Computed values

At the r2SCAN+D4 level, NH4PBr4 (P-1) shows a density of 2.91 g/cm³ and an energy above competing phases of 20 meV/atom.